{"formula": "first intermediate in the aqueous cleavage of the Si-O bond of Si(OH)3-OGe(OH)3 (a cluster model of SiGe's oxide) by HF2⁻ with NH4⁺", "case": "3 further explicit waters, etchant at 1 mol/L, its parts already together, associative path; at this point: adduct", "xc": "B3LYP-D4/C-PCM", "Si–O distance to the leaving group [Å]": 1.786, "length of the new Si-F bond [Å]": 1.736, "angle between the newly formed bond and the leaving-group bond [degrees]": 179}
{"formula": "the first transition state in the aqueous cleavage of the Si-O bond of SiF3-OGa(OH)2(H2O) (a cluster model of a silicate of Ga) by F⁻", "case": "3 further explicit waters, etchant at 1 mol/L, associative path; at this point: Si-F forms", "xc": "B3LYP-D4/C-PCM", "Si–O distance to the leaving group [Å]": 1.573, "absolute value of the imaginary frequency [cm-1]": 86, "forming Si–F bond distance [Å]": 2.446, "angle between the incoming and leaving groups at the reaction center [degrees]": 84}
{"formula": "exit-channel complex of the protolysis Si(NH2)(OCH3)3(g) + NH3(g) → Si(NH2)2(OCH3)2(g) + CH3OH(g)", "case": "spin multiplicity 1", "xc": "ωB97X-D3(BJ)", "Si-O bond length (bond that breaks during the reaction) [Å]": 3.41, "Mayer bond order (MBO) of the Si–O bond cleaved during the reaction": 0.04, "H-N bond length (bond that breaks during the reaction) [Å]": 2.05, "Mayer bond order (MBO) of the H–N bond cleaved during the reaction": 0.06, "r_Si–N (bond formed during the reaction) [Å]": 1.72, "Mayer bond order (MBO) of the Si–N bond created during the reaction": 1.16}
{"formula": "third transition state in the aqueous cleavage of the Si-O bond of SiF3-OAl(OH)3⁻ (a cluster model of a silicate of Al) by H3PO4", "case": "3 further explicit waters, etchant at 1 mol/L, associative path; at this point: Si-O forms", "xc": "B3LYP-D4/C-PCM", "Si–O distance to the leaving group [Å]": 1.723, "absolute value of the imaginary frequency [cm-1]": 63, "forming Si–O bond distance [Å]": 3.180, "angle between the incoming and leaving groups at the reaction center [degrees]": 74}
{"formula": "second intermediate in the cleavage of the Si–O bond of the SiO2 cluster model SiF3-OSi(OH)3 by OH⁻ in aqueous solution", "case": "2 further explicit waters, etchant at 1 mol/L, associative path; at this point: adduct", "xc": "B3LYP-D4/C-PCM", "Si–O distance to the leaving group [Å]": 1.726}
{"formula": "intermediate in the aqueous cleavage of the Si-O bond of Si((CH2)3NH2)(OH)2-OSiH3 (a cluster model of a low-k film or a silane's monolayer) by water (helped by H3PO4)", "case": "3 further explicit waters, etchant at 1 mol/L, associative path; at this point: adduct", "xc": "B3LYP-D4/C-PCM", "Si–O distance to the leaving group [Å]": 1.773}
{"formula": "first transition state in water of acid Si-O bond hydrolysis in SiF3-OSiH3, cluster model of SiO2, with H3O⁺", "case": "6 further explicit waters, etchant at 1 mol/L, associative path; at this point: Si-O forms", "xc": "B3LYP-D4/C-PCM", "Si–O distance to the leaving group [Å]": 1.595, "absolute value of the imaginary frequency [cm-1]": 157, "forming Si–O bond distance [Å]": 2.212, "angle between the incoming and leaving groups at the reaction center [degrees]": 87}
{"formula": "second transition state in the aqueous cleavage of the Si-O bond of Si(OSiH3)2(O⁻)-OSiH3 (a cluster model of SiO2 in an alkali) by water", "case": "3 further explicit waters, in pure water, associative path; at this point: Si-O breaks", "xc": "B3LYP-D4/C-PCM", "Si–O distance to the leaving group [Å]": 2.323, "absolute value of the imaginary frequency [cm-1]": 163}
{"formula": "third transition state in the aqueous cleavage of the Si-O bond of Si(OH)3-OGe(OH)3 (a cluster model of SiGe's oxide) by H3PO4 with H3O⁺", "case": "3 further explicit waters, etchant at 1 mol/L, its parts already together, associative path; at this point: Si-O breaks", "xc": "B3LYP-D4/C-PCM", "Si–O distance to the leaving group [Å]": 2.155, "absolute value of the imaginary frequency [cm-1]": 82}
{"formula": "second transition state in the aqueous cleavage of the Si-O bond of Si(OSiH3)2F-OSiH3 (a cluster model of SiO2) by water (helped by acetic acid)", "case": "3 further explicit waters, etchant at 1 mol/L, associative path; at this point: Si-O breaks and 2 H transfers", "xc": "B3LYP-D4/C-PCM", "Si–O distance to the leaving group [Å]": 1.802, "absolute value of the imaginary frequency [cm-1]": 414}
{"formula": "first-order saddle point on the gas-phase protolysis pathway from Si(OCH3)4 + HCOOH to Si(OCH3)3(OCHO) + CH3OH", "case": "on the singlet potential energy surface", "xc": "ωB97X-D3(BJ)", "Si-O distance (breaking bond) [Å]": 1.86, "MBO of the breaking Si–O bond": 0.70, "H-O distance (breaking bond) [Å]": 1.46, "MBO of the breaking H–O bond": 0.28, "forming Si–O bond length [Å]": 1.83, "Mayer bond index for the forming Si-O bond": 0.75}
{"formula": "the first transition state in the aqueous cleavage of the Si-O bond of Si(OH)F2-OSiH3 (a cluster model of SiO2) by OH⁻", "case": "no further explicit waters, etchant at 1 mol/L, associative path; at this point: Si-O forms and H transfer", "xc": "B3LYP-D4/C-PCM", "Si–O distance to the leaving group [Å]": 1.617, "absolute value of the imaginary frequency [cm-1]": 258, "forming Si–O bond distance [Å]": 2.508, "angle between the incoming and leaving groups at the reaction center [degrees]": 83}
{"formula": "the second transition state in the aqueous cleavage of the Si-O bond of Si(OH)3-OB(OH)3⁻ (a cluster model of borosilicate glass) by HO2⁻ (keeping its O-O bond)", "case": "3 further explicit waters, etchant at 1 mol/L, associative path; at this point: Si-O breaks and 2 H transfers", "xc": "B3LYP-D4/C-PCM", "remark": "continuum solvation is poor at so high a charge", "Si–O distance to the leaving group [Å]": 2.039, "absolute value of the imaginary frequency [cm-1]": 876}
{"formula": "second transition state in the aqueous cleavage of the Si-O bond of Si(OH)3-OSO2OH (a cluster model of SiO2 in sulfuric acid) by H2PO4⁻", "case": "3 further explicit waters, etchant at 1 mol/L, associative path; at this point: Si-O breaks", "xc": "B3LYP-D4/C-PCM", "Si–O distance to the leaving group [Å]": 2.145, "absolute value of the imaginary frequency [cm-1]": 116}